DFT results

Calculations on an In atom (bonded to 6 O at 2.09 to 2.29 Å) (the higher in coupling of 2 such) in InGaZnO₄ (amorphous, quench rate = 3 K/ps) (undefected host, quenched structure no. 8) with HSE06 on r2SCAN geometries (remark: such values missed their lab check, which had only other elements; a learned potential made the glass) yield a quadrupole coupling C_Q of ¹¹⁵In of 128 MHz.